First-principles data

Q: What does DFT-HSE06 give for PtBa$_{4}$ in Pm$\bar{3}$m, cubic?
A: The near-Fermi-level density of states (DOS, window half-width ≈ 0.2 eV) is 0.682 states/eV per atom, the modulus of rigidity (Hill average) is 10.36 GPa, the Hill-averaged Young's modulus is 25.83 GPa, the elastic stiffness c11 is 31.04 GPa, the elastic stiffness c12 is 9.96 GPa and the elastic stiffness c44 is 10.24 GPa.

Task: estimate the DFT-HSE06 result for PtTi$_{3}$B$_{4}$ in Pmmm, orthorhombic.
Answer: near-Fermi-level density of states (DOS, window half-width ≈ 0.2 eV) 0.223 states/eV per atom

Q: What does DFT (LDA) give for TlGaOs in I4mm, tetragonal?
A: The near-Fermi-level density of states (DOS, window half-width ≈ 0.2 eV) is 0.247 states/eV per atom and the average electron speed at the Fermi level is 4.827 10⁵ m/s.

Task: estimate the DFT-HSE06 result for PdPtNb$_{2}$ in P4/mmm, tetragonal.
Answer: near-Fermi-level density of states (DOS, window half-width ≈ 0.2 eV) 0.496 states/eV per atom, modulus of rigidity (Hill average) 100.5 GPa, Hill-averaged Young's modulus 263.4 GPa, elastic stiffness c11 296.4 GPa, elastic stiffness c12 232.2 GPa and elastic stiffness c13 159.0 GPa

Q: What does OFR2 give for CuAuBa$_{2}$ in Amm2, orthorhombic (cell parameters taken from Ca$_{2}$AuCu)?
A: The near-Fermi-level density of states (DOS, window half-width ≈ 0.2 eV) is 0.830 states/eV per atom and the average electron speed at the Fermi level is 4.003 10⁵ m/s.

Q: What does DFT (LDA) give for WIr3 in Pm-3m?
A: The near-Fermi-level density of states (DOS, window half-width ≈ 0.2 eV) is 0.680 states/eV per atom and the average electron speed at the Fermi level is 4.775 10⁵ m/s.

Task: estimate the r2SCAN+SOC result for AuNi$_{4}$Sc in F$\bar{4}$3m, cubic (+3.6% uniaxial deformation along [111]).
Answer: near-Fermi-level density of states (DOS, window half-width ≈ 0.2 eV) 0.961 states/eV per atom, energy difference ΔE with respect to the unstrained lattice 11.30 meV per atom and uniaxial stress (tension positive) 7.820 GPa

Q: What does DFT-HSE06 give for AlInY$_{4}$ in P$\bar{6}$m2, hexagonal?
A: The near-Fermi-level density of states (DOS, window half-width ≈ 0.2 eV) is 0.986 states/eV per atom, the modulus of rigidity (Hill average) is 26.08 GPa, the Hill-averaged Young's modulus is 67.91 GPa, the elastic stiffness c11 is 89.65 GPa, the elastic stiffness c12 is 63.06 GPa and the elastic stiffness c13 is 27.84 GPa.

Task: estimate the SOGGA result for SnScAg$_{2}$ in P4/mmm, tetragonal.
Answer: near-Fermi-level density of states (DOS, window half-width ≈ 0.2 eV) 0.584 states/eV per atom, average electron speed at the Fermi level 5.186 10⁵ m/s, modulus of rigidity (Hill average) 38.62 GPa, Hill-averaged Young's modulus 102.3 GPa, elastic stiffness c11 134.7 GPa and elastic stiffness c12 85.93 GPa

Q: What does DFT-PBEsol give for PdNi in Pm-3m?
A: The near-Fermi-level density of states (DOS, window half-width ≈ 0.2 eV) is 1.609 states/eV per atom, the average electron speed at the Fermi level is 2.755 10⁵ m/s, the spin polarization around the Fermi energy is -47.81 % and the max. atomic spin moment m$_{s}$ is 0.730 Bohr magnetons.

Q: What does DFT-HSE06 give for Co5Li in P4/mmm?
A: The near-Fermi-level density of states (DOS, window half-width ≈ 0.2 eV) is 0.475 states/eV per atom, the spin polarization around the Fermi energy is -56.61 % and the max. atomic spin moment m$_{s}$ is 2.066 Bohr magnetons.

Task: estimate the DFT-HSE06 result for Pt$_{3}$Nb in P4/mmm, tetragonal.
Answer: near-Fermi-level density of states (DOS, window half-width ≈ 0.2 eV) 0.619 states/eV per atom, average electron speed at the Fermi level 6.594 10⁵ m/s, modulus of rigidity (Hill average) 94.00 GPa, Hill-averaged Young's modulus 251.0 GPa, elastic stiffness c11 404.2 GPa and elastic stiffness c12 164.2 GPa

Q: What does WC give for NiSrSi$_{2}$ in R3m, rhombohedral?
A: The near-Fermi-level density of states (DOS, window half-width ≈ 0.2 eV) is 0.386 states/eV per atom and the average electron speed at the Fermi level is 4.270 10⁵ m/s.

Q: What does WC give for MoVN in P4/nmm, tetragonal?
A: The near-Fermi-level density of states (DOS, window half-width ≈ 0.2 eV) is 0.602 states/eV per atom.

Q: What does MS0 give for NbWCSi in Pmm2, orthorhombic (cell parameters taken from WMoCSi)?
A: The near-Fermi-level density of states (DOS, window half-width ≈ 0.2 eV) is 0.529 states/eV per atom and the average electron speed at the Fermi level is 3.729 10⁵ m/s.

Q: What does PBEsol+SOC give for PdYP in P6$_{3}$/mmc, hexagonal (cell parameters taken from LaPdP)?
A: The near-Fermi-level density of states (DOS, window half-width ≈ 0.2 eV) is 0.409 states/eV per atom.

Q: What does HISS give for Ru$_{3}$Nb in P6$_{3}$/mmc, hexagonal (cell parameters taken from WRu$_{3}$)?
A: The near-Fermi-level density of states (DOS, window half-width ≈ 0.2 eV) is 0.794 states/eV per atom.

Q: What does optB86b-vdW give for Sn$_{5}$C$_{3}$Si$_{2}$ in Cm, monoclinic?
A: The near-Fermi-level density of states (DOS, window half-width ≈ 0.2 eV) is 0.130 states/eV per atom.

Q: What does PBEsol+SOC give for PbGaFe in F$\bar{4}$3m, cubic (remark: not the ground state)?
A: The near-Fermi-level density of states (DOS, window half-width ≈ 0.2 eV) is 1.107 states/eV per atom, the max. atomic spin moment m$_{s}$ is 2.171 Bohr magnetons and the maximum absolute local orbital moment is 0.166 Bohr magnetons.

Task: estimate the DFT-HSE06 result for Al$_{2}$NiAg$_{3}$La$_{2}$ in P3m1, trigonal.
Answer: near-Fermi-level density of states (DOS, window half-width ≈ 0.2 eV) 0.518 states/eV per atom

Q: What does HSE03 give for AgIr$_{2}$La$_{2}$ in Immm, orthorhombic?
A: The near-Fermi-level density of states (DOS, window half-width ≈ 0.2 eV) is 0.522 states/eV per atom.

Q: What does DFT-r2SCAN give for RuSrBa$_{2}$O$_{6}$ in R$\bar{3}$, rhombohedral (remark: not the ground state)?
A: The near-Fermi-level density of states (DOS, window half-width ≈ 0.2 eV) is 0.540 states/eV per atom, the spin polarization around the Fermi energy is 100 %, the elastic stiffness c11 is 116.8 GPa, the elastic stiffness c12 is 133.3 GPa, the elastic stiffness c13 is 87.14 GPa and the elastic stiffness c33 is 152.6 GPa.

Task: estimate the AM05 result for MoAg$_{2}$BaS$_{4}$ in I222, orthorhombic (remark: not the ground state).
Answer: near-Fermi-level density of states (DOS, window half-width ≈ 0.2 eV) 0.291 states/eV per atom, spin polarization around the Fermi energy 37.44 % and max. atomic spin moment m$_{s}$ 1.290 Bohr magnetons

Task: estimate the DFT-PBEsol result for ZnLaSi in P6$_{3}$/mmc, hexagonal.
Answer: near-Fermi-level density of states (DOS, window half-width ≈ 0.2 eV) 0.757 states/eV per atom, modulus of rigidity (Hill average) 61.24 GPa, Hill-averaged Young's modulus 147.9 GPa, elastic stiffness c11 181.8 GPa, elastic stiffness c12 44.85 GPa and elastic stiffness c13 48.35 GPa

Task: estimate the DFT-PBEsol result for Lu3As2S in P-3m1 (on the lattice of Sc3As2S).
Answer: near-Fermi-level density of states (DOS, window half-width ≈ 0.2 eV) 0.216 states/eV per atom, unscreened plasma energy averaged over polarisation directions 4.682 eV, Drude ħω_p (ab-plane component) 4.920 eV, bare c-axis plasma frequency ω$_{p}$,c 4.166 eV, orientationally averaged ρλ figure of merit 19.44 10⁻¹⁶ Ω m² and ρλ perpendicular to the c-axis 17.64 10⁻¹⁶ Ω m²

Task: estimate the DFT-PBEsol result for ZnAgPd in I4mm, tetragonal.
Answer: near-Fermi-level density of states (DOS, window half-width ≈ 0.2 eV) 0.269 states/eV per atom, average electron speed at the Fermi level 9.328 10⁵ m/s, modulus of rigidity (Hill average) 36.60 GPa, Hill-averaged Young's modulus 101.0 GPa, elastic stiffness c11 187.9 GPa and elastic stiffness c12 102.1 GPa

Task: estimate the DFT-PBEsol result for BaIn2 in Imma (+0.75% biaxial strain in the (001) plane).
Answer: near-Fermi-level density of states (DOS, window half-width ≈ 0.2 eV) 0.222 states/eV per atom, energy difference ΔE with respect to the unstrained lattice 0.709 meV per atom and average in-plane normal stress (+ tensile, − compressive) 0.463 GPa

Task: estimate the PBEsol+SOC result for PtNi in Pm$\bar{3}$m, cubic.
Answer: near-Fermi-level density of states (DOS, window half-width ≈ 0.2 eV) 1.697 states/eV per atom

Q: What does DFT (LDA) give for Au$_{2}$V in Immm, orthorhombic (remark: not the ground state)?
A: The near-Fermi-level density of states (DOS, window half-width ≈ 0.2 eV) is 1.164 states/eV per atom, the average electron speed at the Fermi level is 2.013 10⁵ m/s, the spin polarization around the Fermi energy is 62.33 % and the max. atomic spin moment m$_{s}$ is 1.232 Bohr magnetons.

Q: What does MN12-L give for NbTiBa$_{2}$O$_{6}$ in Fm$\bar{3}$m, cubic (6 GPa)?
A: The near-Fermi-level density of states (DOS, window half-width ≈ 0.2 eV) is 0.210 states/eV per atom.

Task: estimate the DFT-r2SCAN result for Pd$_{2}$Mo in Immm, orthorhombic (cell parameters taken from TiPd$_{2}$).
Answer: near-Fermi-level density of states (DOS, window half-width ≈ 0.2 eV) 0.702 states/eV per atom, average electron speed at the Fermi level 3.695 10⁵ m/s, unscreened plasma energy averaged over polarisation directions 4.550 eV and orientationally averaged ρλ figure of merit 11.08 10⁻¹⁶ Ω m²

Task: estimate the LDA (VWN) result for Fe$_{3}$MoSi$_{2}$ in P4/mmm, tetragonal (+1.6% uniaxial deformation along [001]).
Answer: near-Fermi-level density of states (DOS, window half-width ≈ 0.2 eV) 0.631 states/eV per atom